r2SCAN with semicore states predicts that an O atom (bonded to 3 In and 1 Ga at 1.86 to 2.29 Å) in low-density amorphous InGaZnO4 (5.53 g/cm³) (melt-quench model no. 1, without defects) (remark: such values missed their lab check; a learned potential made the glass) has a nuclear quadrupole coupling constant C_Q of ¹⁷O of -2.59 MHz.